Calculated properties

Mn5GeB2 (space group I4/mcm), (001) surface; PET-MAD; MLIP molecular adsorption energy of N₂ (MLIP-relaxed structures) -2.15 eV
rhombohedral Lu₂Zn₁₇ (space group R3̄m), (0001)-oriented surface; PET-MAD; MLIP molecular adsorption energy of N₂ (MLIP-relaxed structures) -0.55 eV
rhombohedral Sm₂Mg₂Zn₁₅ (space group R3̄m), (0001)-oriented surface; PET-MAD; MLIP molecular adsorption energy of N₂ (MLIP-relaxed structures) -0.37 eV
B2 FeCo (space group Pm3̄m), (110)-oriented surface; PET-MAD; MLIP molecular adsorption energy of N₂ (MLIP-relaxed structures) -1.55 eV